DFT results

polar orthorhombic (Pca21) ZrO2 with Nb on 12.5% of the cation sites and compensating vacancies on 3.12% of the cation sites, stress-free, one quasi-random Zr27Nb4O64 cell, single domain, axis 1 the long one and 3 along the polarization as counted from fluorite
functional: HSE06
remark: not checked against measurements
elastic stiffness constant C11: 229 GPa
elastic stiffness constant C22: 345 GPa
elastic stiffness constant C33: 346 GPa
elastic stiffness constant C23: 102 GPa
elastic stiffness constant C13: 49 GPa
elastic stiffness constant C12: 75 GPa

HfO2:Gd (Pca2₁, 6.25% cation-site substitution, 1.56% of O sites vacant for charge balance), (111) film with ε_xx = ε_yy = +3% in the film plane, one quasirandom Hf30Gd2O63 supercell, monodomain, index 1 for the long axis, index 3 for the polarization direction relative to fluorite
functional: r2SCAN
remark: not checked against measurements
elastic stiffness constant C11: 83 GPa
elastic stiffness constant C22: 316 GPa
elastic stiffness constant C33: 318 GPa
elastic stiffness constant C23: 64 GPa
elastic stiffness constant C13: -23 GPa
elastic stiffness constant C12: 1 GPa

polar orthorhombic (Pca21) Hf0.5Zr0.5O2 with Sc on 12.5% of the cation sites and Ta on 12.5% of the cation sites, stress-free, one quasi-random Hf12Zr12Sc4Ta4O64 cell, single domain, axis 1 the long one and 3 along the polarization as counted from fluorite
functional: HSE06
remark: not checked against measurements
elastic stiffness constant C11: 330 GPa
elastic stiffness constant C22: 402 GPa
elastic stiffness constant C33: 394 GPa
elastic stiffness constant C23: 125 GPa
elastic stiffness constant C13: 87 GPa
elastic stiffness constant C12: 124 GPa

polar Pca2₁ phase of HfO2 with 6.25 cat.% Ti, (001) film with ε_xx = ε_yy = +1% in the film plane, one quasirandom Hf30Ti2O64 supercell, monodomain, index 1 for the long axis, index 3 for the polarization direction relative to fluorite
functional: r2SCAN+rVV10
remark: not checked against measurements
elastic stiffness constant C11: 285 GPa
elastic stiffness constant C22: 386 GPa
elastic stiffness constant C33: 377 GPa
elastic stiffness constant C23: 109 GPa
elastic stiffness constant C13: 68 GPa
elastic stiffness constant C12: 89 GPa

ZrO2:Ni (Pca2₁, 6.25% cation-site substitution, 3.12% of O sites vacant for charge balance), fully relaxed (zero stress), one Zr30Ni2O62 SQS realization, single ferroelectric domain, Voigt axes 1 ∥ long lattice vector and 3 ∥ P counted from fluorite
functional: r2SCAN
remark: not checked against measurements
elastic stiffness constant C11: 308 GPa
elastic stiffness constant C22: 365 GPa
elastic stiffness constant C33: 372 GPa
elastic stiffness constant C23: 128 GPa
elastic stiffness constant C13: 94 GPa
elastic stiffness constant C12: 125 GPa

ZnO (wurtzite), Be content 8.33% of cation sites, (0001) film, equibiaxial strain -1%, one SQS realization (Zn44Be4O48), single polarization domain
functional: r2SCAN+rVV10
remark: not checked against measurements
elastic stiffness constant C11: 224 GPa
elastic stiffness constant C12: 138 GPa
elastic stiffness constant C13: 122 GPa
elastic stiffness constant C33: 255 GPa
elastic stiffness constant C44: 39 GPa

polar orthorhombic (Pca21) ZrO2 with Sm on 6.25% of the cation sites and compensating vacancies on 1.56% of the O sites, stress-free, one quasi-random Zr30Sm2O63 cell, single domain, axis 1 the long one and 3 along the polarization as counted from fluorite
functional: r2SCAN+rVV10
remark: not checked against measurements
elastic stiffness constant C11: 351 GPa
elastic stiffness constant C22: 364 GPa
elastic stiffness constant C33: 358 GPa
elastic stiffness constant C23: 120 GPa
elastic stiffness constant C13: 109 GPa
elastic stiffness constant C12: 140 GPa

polar orthorhombic (Pca21) Hf0.5Zr0.5O2 with Ga on 6.25% of the cation sites and compensating vacancies on 1.56% of the O sites, stress-free, one quasi-random Hf15Zr15Ga2O63 cell, single domain, axis 1 the long one and 3 along the polarization as counted from fluorite
functional: r2SCAN
remark: not checked against measurements
elastic stiffness constant C11: 314 GPa
elastic stiffness constant C22: 387 GPa
elastic stiffness constant C33: 395 GPa
elastic stiffness constant C23: 130 GPa
elastic stiffness constant C13: 95 GPa
elastic stiffness constant C12: 122 GPa

wurtzite GaN with Y on 33.3% of the cation sites, (0001) film at +2% biaxial strain, one quasi-random Ga32Y16N48 cell, single domain
functional: PBEsol
remark: not checked against measurements
elastic stiffness constant C11: 214 GPa
elastic stiffness constant C12: 111 GPa
elastic stiffness constant C13: 104 GPa
elastic stiffness constant C33: 188 GPa
elastic stiffness constant C44: 69 GPa

HfO2:Ba (Pca2₁, 3.12% cation-site substitution, 1.56% of O sites vacant for charge balance), (111) film with ε_xx = ε_yy = -1% in the film plane, one quasirandom Hf31BaO63 supercell, monodomain, index 1 for the long axis, index 3 for the polarization direction relative to fluorite
functional: LDA
remark: not checked against measurements
elastic stiffness constant C11: 428 GPa
elastic stiffness constant C22: 383 GPa
elastic stiffness constant C33: 373 GPa
elastic stiffness constant C23: 129 GPa
elastic stiffness constant C13: 137 GPa
elastic stiffness constant C12: 171 GPa

wurtzite GaN with 16.7% Zn and 16.7% Ti on the cation sublattice, stress-free, Ga32Zn8Ti8N48 SQS supercell, one configuration, monodomain
functional: r2SCAN+rVV10
remark: not checked against measurements
elastic stiffness constant C11: 314 GPa
elastic stiffness constant C12: 139 GPa
elastic stiffness constant C13: 114 GPa
elastic stiffness constant C33: 320 GPa
elastic stiffness constant C44: 79 GPa

wurtzite GaN with 12.5% Zn and 12.5% Sn on the cation sublattice, stress-free, Ga36Zn6Sn6N48 SQS supercell, one configuration, monodomain
functional: LDA
remark: not checked against measurements
elastic stiffness constant C11: 330 GPa
elastic stiffness constant C12: 133 GPa
elastic stiffness constant C13: 100 GPa
elastic stiffness constant C33: 358 GPa
elastic stiffness constant C44: 83 GPa

wurtzite GaN with 16.7% Ca and 16.7% Si on the cation sublattice, stress-free, Ga32Ca8Si8N48 SQS supercell, one configuration, monodomain
functional: LDA
remark: not checked against measurements
elastic stiffness constant C11: 285 GPa
elastic stiffness constant C12: 128 GPa
elastic stiffness constant C13: 105 GPa
elastic stiffness constant C33: 293 GPa
elastic stiffness constant C44: 76 GPa

polar orthorhombic ZrO2 (space group Pca2_1) with 6.25% of the cations replaced by Sc and 6.25% by Ta, fully relaxed (zero stress), one Zr28Sc2Ta2O64 SQS realization, single ferroelectric domain, Voigt axes 1 ∥ long lattice vector and 3 ∥ P counted from fluorite
functional: HSE06
remark: not checked against measurements
elastic stiffness constant C11: 338 GPa
elastic stiffness constant C22: 400 GPa
elastic stiffness constant C33: 394 GPa
elastic stiffness constant C23: 128 GPa
elastic stiffness constant C13: 94 GPa
elastic stiffness constant C12: 129 GPa

wurtzite AlN with 16.7% Mg and 16.7% Hf on the cation sublattice, (0001) film, equibiaxial strain +1%, one SQS realization (Al32Mg8Hf8N48), single polarization domain
functional: r2SCAN
remark: not checked against measurements
elastic stiffness constant C11: 301 GPa
elastic stiffness constant C12: 129 GPa
elastic stiffness constant C13: 118 GPa
elastic stiffness constant C33: 207 GPa
elastic stiffness constant C44: 107 GPa

polar orthorhombic (Pca21) Hf0.5Zr0.5O2 with Nd on 18.8% of the cation sites and compensating vacancies on 4.69% of the O sites, stress-free, one quasi-random Hf13Zr13Nd6O61 cell, single domain, axis 1 the long one and 3 along the polarization as counted from fluorite
functional: r2SCAN+rVV10
remark: not checked against measurements; the polar phase is strongly distorted
elastic stiffness constant C11: 317 GPa
elastic stiffness constant C22: 370 GPa
elastic stiffness constant C33: 368 GPa
elastic stiffness constant C23: 125 GPa
elastic stiffness constant C13: 104 GPa
elastic stiffness constant C12: 120 GPa

Pca2_1 Hf0.5Zr0.5O2:(Al,Ga) with 6.25% Al and 6.25% Ga on the cation sublattice and 3.12% charge-compensating V_O on the O sublattice, fully relaxed (zero stress), one Hf14Zr14Al2Ga2O62 SQS realization, single ferroelectric domain, Voigt axes 1 ∥ long lattice vector and 3 ∥ P counted from fluorite
functional: r2SCAN+rVV10
remark: not checked against measurements; the polar phase is strongly distorted
elastic stiffness constant C11: 312 GPa
elastic stiffness constant C22: 366 GPa
elastic stiffness constant C33: 368 GPa
elastic stiffness constant C23: 128 GPa
elastic stiffness constant C13: 92 GPa
elastic stiffness constant C12: 123 GPa

Pca2_1 ZrO2:(La,Al) with 3.12% La and 3.12% Al on the cation sublattice and 1.56% charge-compensating V_O on the O sublattice, fully relaxed (zero stress), one Zr30LaAlO63 SQS realization, single ferroelectric domain, Voigt axes 1 ∥ long lattice vector and 3 ∥ P counted from fluorite
functional: r2SCAN+rVV10
remark: not checked against measurements
elastic stiffness constant C11: 351 GPa
elastic stiffness constant C22: 338 GPa
elastic stiffness constant C33: 331 GPa
elastic stiffness constant C23: 106 GPa
elastic stiffness constant C13: 99 GPa
elastic stiffness constant C12: 132 GPa

ZrO2:Be (Pca2₁, 3.12% cation-site substitution, 1.56% of O sites vacant for charge balance), (111) film with ε_xx = ε_yy = 0% in the film plane, one quasirandom Zr31BeO63 supercell, monodomain, index 1 for the long axis, index 3 for the polarization direction relative to fluorite
functional: LDA
remark: not checked against measurements
elastic stiffness constant C11: 368 GPa
elastic stiffness constant C22: 356 GPa
elastic stiffness constant C33: 318 GPa
elastic stiffness constant C23: 102 GPa
elastic stiffness constant C13: 138 GPa
elastic stiffness constant C12: 164 GPa

HfO2:Y (Pca2₁, 12.5% cation-site substitution, 3.12% of O sites vacant for charge balance), (111) film with ε_xx = ε_yy = 0% in the film plane, one quasirandom Hf28Y4O62 supercell, monodomain, index 1 for the long axis, index 3 for the polarization direction relative to fluorite
functional: r2SCAN+rVV10
remark: not checked against measurements
elastic stiffness constant C11: 346 GPa
elastic stiffness constant C22: 389 GPa
elastic stiffness constant C33: 392 GPa
elastic stiffness constant C23: 133 GPa
elastic stiffness constant C13: 115 GPa
elastic stiffness constant C12: 148 GPa

polar orthorhombic (Pca21) Hf0.5Zr0.5O2 with La on 3.12% of the cation sites and F on 1.56% of the anion sites, stress-free, one quasi-random Zr16Hf15LaO63F cell, single domain, axis 1 the long one and 3 along the polarization as counted from fluorite
functional: LDA
remark: not checked against measurements
elastic stiffness constant C11: 398 GPa
elastic stiffness constant C22: 397 GPa
elastic stiffness constant C33: 376 GPa
elastic stiffness constant C23: 138 GPa
elastic stiffness constant C13: 129 GPa
elastic stiffness constant C12: 166 GPa

As-doped wurtzite AlN (8.33% anion substitution), Al48N44As4 supercell, cell relaxed to zero stress, no domain walls
functional: r2SCAN
remark: not checked against measurements
elastic stiffness constant C11: 358 GPa
elastic stiffness constant C12: 128 GPa
elastic stiffness constant C13: 92 GPa
elastic stiffness constant C33: 364 GPa
elastic stiffness constant C44: 107 GPa

wurtzite GaN with 16.7% Zn and 16.7% Zr on the cation sublattice, stress-free, Ga32Zn8Zr8N48 SQS supercell, one configuration, monodomain
functional: r2SCAN
remark: not checked against measurements
elastic stiffness constant C11: 290 GPa
elastic stiffness constant C12: 133 GPa
elastic stiffness constant C13: 112 GPa
elastic stiffness constant C33: 267 GPa
elastic stiffness constant C44: 76 GPa

Hf0.5Zr0.5O2:Lu (Pca2₁, 6.25% cation-site substitution, 1.56% of O sites vacant for charge balance), (001) film with ε_xx = ε_yy = 0% in the film plane, one quasirandom Hf15Zr15Lu2O63 supercell, monodomain, index 1 for the long axis, index 3 for the polarization direction relative to fluorite
functional: LDA
remark: not checked against measurements
elastic stiffness constant C11: 399 GPa
elastic stiffness constant C22: 393 GPa
elastic stiffness constant C33: 385 GPa
elastic stiffness constant C23: 136 GPa
elastic stiffness constant C13: 134 GPa
elastic stiffness constant C12: 167 GPa